First-principles data

[transition-state theory on r²SCAN+rVV10 (no better than guessing on published processes)] TiN(111), with a full layer of NH in the places of the next N versus amorphous SiO2 with 4.1 OH per nm², initial uptake of tetrakis(ethylmethylamido)hafnium with no inhibitor, precursor at 10 Pa (remark: this method missed its lab check on sticking probabilities; first steps on ideal surfaces, not a film's selectivity; one patch of a glass that a learned potential made; the slab has a lower form; this approach missed its lab check on selectivity; uptake on NH-covered TiN is rough; uptake on SiO2 may be too high): log10 of the uptake rate on NH-covered TiN over that on SiO2 (150 °C) = -13.5, log10 of the uptake rate on NH-covered TiN over that on SiO2 (250 °C) = -13.1, log10 of the uptake rate on NH-covered TiN over that on SiO2 (350 °C) = -12.7